Simulation summary

crystal	symmetry	system	method	remark	midgap formation energy [eV]
In3AlAs4	P-43m	Sn on In's site, in the growth that favours it most	r²SCAN+rVV10 with HSE06 band edges	further charges may be stable	-0.11